With HSE06 ΔSCF, we obtain for a Hf atom (bonded to 1 H at 1.98 Å and 5 O at 2.00 to 2.16 Å; bonded to the added H; 0.9 Å into the amorphous HfO2 from the interface) at interstitial H (charge -1; 2.3 Å into the amorphous HfO2 from the interface) in a stack of amorphous HfO2 film on amorphous Al2O3 (remark: atoms' shifts narrowly missed their lab check; one small model of the interface; the frozen core made Hf's shifts 21% too large in test molecules) a Hf 4f core-level shift relative to the same atom in the defect-free structure of -0.63 eV. Calculations on a Hf atom (bonded to 8 O at 1.99 to 2.49 Å; 2.0 Å from the defect's centre; 5.3 Å into the amorphous HfO2 from the interface) at an O vacancy (charge +2; 3.7 Å into the amorphous HfO2 from the interface) in a stack of amorphous HfO2 film on amorphous InGaZnO4 with HSE06 ΔSCF (remark: atoms' shifts narrowly missed their lab check; one small model of the interface; includes a wider rearrangement of the stack; the frozen core made Hf's shifts 21% too large in test molecules) yield a Hf 4f core-level shift relative to the same atom in the defect-free structure of 0.69 eV. With r²SCAN ΔSCF on HSE06 geometries, we obtain for a Hf atom (bonded to 5 O at 1.89 to 2.20 Å; 2.8 Å into the amorphous HfO2 from the SiO2/HfO2 interface nearest the channel's lower face) in a stack of HfO2/SiO2 bilayer on (001) silicon (remark: atoms' shifts narrowly missed their lab check; one small model of the interface; a final state kept from drawing electrons into an empty level; the frozen core made Hf's shifts 21% too large in test molecules) a Hf 4f XPS peak shift towards higher binding energy from the average position inside the amorphous HfO2 of -0.07 eV. Calculations on Hf on Si's site next to Hf on Si's site in beta-Si3N4 [P63/m] (charge -2, atom: Hf with 5 N at 1.99 to 2.90 Å, part of the defect) with PBEsol ΔSCF on r²SCAN geometries (remark: such values missed their lab check, which had only other elements; the frozen core may make Hf's shifts 10 to 20% too large) yield a Hf 4f core-level binding energy shift relative to substitutional Hf on the Si site in charge state 0 of -1.95 eV. Calculations on a Hf atom (bonded to 2 F at 1.92 to 2.14 Å and 4 O at 1.95 to 2.25 Å; bonded to the added F; 0.9 Å into the orthorhombic Hf0.5Zr0.5O2 from the interface) at an O vacancy with added 2 F (charge 0; at the interface) in a stack of orthorhombic-phase (100) Hf0.5Zr0.5O2 on top of a-SiO2 with HSE06 ΔSCF (remark: atoms' shifts narrowly missed their lab check; one small model of the interface; the alloy is an ordered stand-in; the frozen core made Hf's shifts 21% too large in test molecules) yield a Hf 4f core-level shift relative to the same atom in the defect-free structure of -0.04 eV. With PBEsol ΔSCF on r²SCAN geometries, we obtain for a pair made of a lithium-on-aluminum substitution and a hafnium-on-aluminum substitution (Li_Al–Hf_Al) in aluminum nitride (charge -1, atom: Hf with 5 N at 1.96 to 2.76 Å, part of the defect) (remark: such values missed their lab check, which had only other elements; the frozen core may make Hf's shifts 10 to 20% too large) a Hf 4f core-level binding energy shift relative to substitutional Hf on the Al site in charge state +1 of -1.21 eV. Calculations on a Hf atom (bonded to 7 O at 2.00 to 2.31 Å; 2.4 Å from the defect's centre; 1.4 Å into the amorphous HfO2 from the interface) at an O vacancy with added 2 H (charge +4; 0.5 Å into the amorphous InGaZn4O7 from the interface) in a stack of amorphous HfO2 film on amorphous InGaZn4O7 with HSE06 ΔSCF (remark: atoms' shifts narrowly missed their lab check; one small model of the interface; includes a wider rearrangement of the stack; an unsure alignment; atoms move off their sites; the passivant doesn't stay bonded at the defect; the defect has rebonded away from its first site; the frozen core made Hf's shifts 21% too large in test molecules) yield a Hf 4f BE shift (reference: mean peak position inside the amorphous HfO2, defect absent) of 0.70 eV. Calculations on a Hf atom (bonded to 1 F at 1.95 Å and 5 O at 1.98 to 2.40 Å; bonded to the added F; 0.6 Å into the amorphous HfO2 from the interface) at an O vacancy with added 2 F (charge 0; 1.4 Å into the amorphous InGa3Zn2O8 from the interface) in a stack of amorphous HfO2 film on amorphous InGa3Zn2O8 with PBEsol ΔSCF on HSE06 geometries (remark: atoms' shifts narrowly missed their lab check; one small model of the interface; includes a wider rearrangement of the stack; the frozen core made Hf's shifts 21% too large in test molecules) yield a Hf 4f core-level shift relative to the same atom in the defect-free structure of -0.34 eV, a Hf 4f initial-state shift referenced to the same atom without the defect of -0.50 eV and a contribution of final-state screening to the hafnium 4f XPS shift compared with the same atom without the defect of 0.16 eV. With PBEsol ΔSCF on HSE06+D3(BJ) geometries, we obtain for a Hf atom (bonded to 5 O at 2.03 to 2.13 Å; 2.0 Å from the defect's centre; 2.3 Å into the amorphous HfO2 from the interface) at an O vacancy (charge 0; 1.5 Å into the amorphous HfO2 from the interface) in a stack of a-HfO2/ML-WSe2 (remark: atoms' shifts narrowly missed their lab check; one small model of the interface; the frozen core made Hf's shifts 21% too large in test molecules) a Hf 4f BE shift (reference: mean peak position inside the amorphous HfO2, defect absent) of -0.69 eV, an initial-state component of the Hf 4f binding-energy shift, referenced to the average peak position inside the pristine a-HfO2 of -0.18 eV and a core-hole relaxation contribution to the Hf 4f chemical shift vs. the defect-free a-HfO2 interior average of -0.51 eV. With PBEsol ΔSCF on HSE06 geometries, we obtain for a Hf atom (bonded to 6 O at 2.04 to 2.17 Å; 2.1 Å from the defect's centre; 1.6 Å into the monoclinic HfO2 from the interface) at an O vacancy (charge +2; 0.7 Å into the monoclinic HfO2 from the interface) in a stack of monoclinic HfO2(001) on amorphous SiO2 (remark: atoms' shifts narrowly missed their lab check; one small model of the interface; the frozen core made Hf's shifts 21% too large in test molecules) an EB(Hf 4f) − mean EB(Hf 4f, interior of defect-free monoclinic HfO2) of 0.99 eV, an initial-state contribution to the Hf 4f core-level shift relative to the average line inside defect-free monoclinic HfO2 of 0.90 eV and a core-hole screening contribution to the Hf 4f binding energy shift, referenced to the average over interior sites of defect-free m-HfO2 of 0.09 eV. Calculations on a Hf atom (bonded to 6 O at 1.99 to 2.17 Å; 2.0 Å from the defect's centre; 3.1 Å into the monoclinic HfO2(010) from the electrode's outer plane) at an O vacancy (4.1 Å into the monoclinic HfO2(010) from the electrode's outer plane) in a stack of m-phase HfO2(010) film between TiN(001) contacts with 7.5 added oxygen atoms per square nanometer with r²SCAN ΔSCF (remark: atoms' shifts narrowly missed their lab check; one small model of the interface; includes a wider rearrangement of the stack; atoms move off their sites; the defect has rebonded away from its first site; a lower structure may be missing; the frozen core made Hf's shifts 21% too large in test molecules) yield a Hf 4f core-level shift relative to the same atom in the defect-free structure of 0.24 eV. Calculations on a pair made of a vacant oxygen site and a hafnium-on-zirconium substitution (Va_O–Hf_Zr) in monoclinic zirconia (charge 0, on the O site with 4 Zr at 2.15 to 2.27 Å, atom: Hf with 6 O at 2.02 to 2.24 Å, part of the defect) with HSE06 ΔSCF on r²SCAN geometries (remark: such values missed their lab check, which had only other elements; the frozen core may make Hf's shifts 10 to 20% too large) yield a Hf 4f core-level binding energy shift relative to substitutional Hf on the Zr site in charge state 0 of -0.38 eV. Calculations on a Hf atom (bonded to 5 O at 1.96 to 2.18 Å; 0.7 Å into the amorphous SiO2 from the SiO2/HfO2 interface nearest the channel's upper face) in a stack of Si0.75Ge0.25(001) channel strained to Si with HfO2/SiO2 as gate dielectric with r²SCAN ΔSCF on HSE06 geometries (remark: atoms' shifts narrowly missed their lab check; one small model of the interface; the alloy is an ordered stand-in; a final state kept from drawing electrons into an empty level; the frozen core made Hf's shifts 21% too large in test molecules; includes this model's interface dipole) yield a Hf 4f XPS peak shift towards higher binding energy from the average position inside the amorphous HfO2 of 0.66 eV. Calculations on a pair made of a hafnium-on-aluminum substitution and a calcium-on-aluminum substitution (Hf_Al–Ca_Al) in alpha-alumina (charge -2, atom: Hf with 6 O at 2.03 to 2.20 Å and 1 Al at 2.57 Å, part of the defect) with r²SCAN ΔSCF (remark: such values missed their lab check, which had only other elements; the frozen core may make Hf's shifts 10 to 20% too large) yield a Hf 4f core-level binding energy shift relative to substitutional Hf on the Al site in charge state +1 of -3.83 eV, an initial-state term of ΔEB(Hf 4f) (reference: Hf on the Al site, defect charge +1) of -3.40 eV and a final-state relaxation contribution to the Hf 4f BE shift (reference: Hf on the Al sublattice at charge +1) of -0.43 eV. Calculations on a Hf atom (bonded to 6 O at 1.98 to 2.21 Å; 2.1 Å from the defect's centre; 6.8 Å into the amorphous HfO2 from the interface) at an O vacancy (charge +2; 6.6 Å into the amorphous HfO2 from the interface) in a stack of HfO2-covered Si(001) with r²SCAN ΔSCF on HSE06 geometries (remark: atoms' shifts narrowly missed their lab check; one small model of the interface; a final state kept from drawing electrons into an empty level; the frozen core made Hf's shifts 21% too large in test molecules) yield a Hf 4f BE shift (reference: mean peak position inside the amorphous HfO2, defect absent) of 0.54 eV. With PBEsol ΔSCF on r²SCAN geometries, we obtain for Hf on Ga's site next to a vacancy of Ga in β-Ga2O3 [C2/m] (charge -2, on the Ga site with 4 O at 1.84 to 1.87 Å, atom: Hf with 6 O at 2.04 to 2.08 Å, part of the defect) (remark: such values missed their lab check, which had only other elements; the frozen core may make Hf's shifts 10 to 20% too large) a Hf 4f core-level binding energy shift relative to substitutional Hf on the Ga site in charge state +1 of -1.67 eV. With r²SCAN ΔSCF on HSE06 geometries, we obtain for a Hf atom (bonded to 6 O at 1.98 to 2.28 Å; 3.0 Å from the defect's centre; 1.7 Å into the amorphous HfO2 from the interface) at N on O's site with added H (charge +6; 1.2 Å into the amorphous In3GaZn2O8 from the interface) in a stack of amorphous HfO2 on amorphous In3GaZn2O8 (remark: atoms' shifts narrowly missed their lab check; one small model of the interface; includes a wider rearrangement of the stack; atoms move off their sites; the frozen core made Hf's shifts 21% too large in test molecules) a Hf 4f BE shift (reference: mean peak position inside the amorphous HfO2, defect absent) of 1.14 eV. With PBEsol ΔSCF on HSE06+D3(BJ) geometries, we obtain for a Hf atom (bonded to 5 O at 1.92 to 2.19 Å; 2.5 Å from the defect's centre; 6.7 Å into the amorphous HfO2 from the interface) at an O vacancy (charge +2; 5.2 Å into the amorphous HfO2 from the interface) in a stack of a-HfO2/ML-WS2 (remark: atoms' shifts narrowly missed their lab check; one small model of the interface; includes a wider rearrangement of the stack; the frozen core made Hf's shifts 21% too large in test molecules) a Hf 4f core-level shift relative to the same atom in the defect-free structure of 0.61 eV, a Hf 4f initial-state shift referenced to the same atom without the defect of 0.63 eV and a contribution of final-state screening to the hafnium 4f XPS shift compared with the same atom without the defect of -0.02 eV. With HSE06 ΔSCF, we obtain for a Hf atom (bonded to 6 O at 2.00 to 2.20 Å; 3.0 Å from the defect's centre; 0.5 Å into the amorphous HfO2 from the interface) at an O vacancy with added N (charge +5; 0.4 Å into the amorphous In2O3 from the interface) in a stack of amorphous HfO2 film on amorphous In2O3 (remark: atoms' shifts narrowly missed their lab check; one small model of the interface; includes a wider rearrangement of the stack; an unsure alignment; atoms move off their sites; the passivant doesn't stay bonded at the defect; a lower structure may be missing; the frozen core made Hf's shifts 21% too large in test molecules) a Hf 4f BE shift (reference: mean peak position inside the amorphous HfO2, defect absent) of 0.12 eV. Calculations on a Hf atom (bonded to 1 H at 1.97 Å and 5 O at 1.99 to 2.26 Å; bonded to the added H; 3.2 Å into the monoclinic HfO2(001) from the electrode's outer plane) at interstitial H (1.8 Å into the monoclinic HfO2(001) from the electrode's outer plane) in a stack of TaN(001)/m-HfO2(001)/TaN(001) stack with r²SCAN ΔSCF (remark: atoms' shifts narrowly missed their lab check; one small model of the interface; the stack has a lower, rebuilt form; without the defect, a final state screened by an electron from the metal, up to 1 eV under the poorly screened one; a final state screened by an electron from the metal, up to 1 eV under the poorly screened one; the frozen core made Hf's shifts 21% too large in test molecules) yield a Hf 4f core-level shift relative to the same atom in the defect-free structure of 0.20 eV. Calculations on a Hf atom (bonded to 5 O at 1.98 to 2.24 Å and 2 Pt at 3.03 to 3.06 Å; 3.6 Å from the defect's centre; 3.0 Å into the monoclinic HfO2(010) from the electrode's outer plane) at C on O's site (1.3 Å outside the electrode's outer plane) in a stack of Pt(111)/monoclinic HfO2(010)/Pt(111) stack with r²SCAN ΔSCF (remark: atoms' shifts narrowly missed their lab check; one small model of the interface; atoms move off their sites; the shift's zero is unsure by a few tenths of an eV; the frozen core made Hf's shifts 21% too large in test molecules) yield a Hf 4f binding energy shift referenced to the average in defect-free monoclinic HfO2(010) at 3–5.5 Å from the metal of -0.15 eV. With r²SCAN ΔSCF on HSE06 geometries, we obtain for a Hf atom (bonded to 8 O at 2.08 to 2.46 Å; 2.1 Å into the amorphous HfO2 from the SiO2/HfO2 interface nearest the channel's upper face) in a stack of Si0.5Ge0.5(001) channel strained to Si with HfO2/SiO2 as gate dielectric (remark: atoms' shifts narrowly missed their lab check; one small model of the interface; the alloy is an ordered stand-in; a final state kept from drawing electrons into an empty level; the frozen core made Hf's shifts 21% too large in test molecules) a Hf 4f XPS peak shift towards higher binding energy from the average position inside the amorphous HfO2 of 0.36 eV.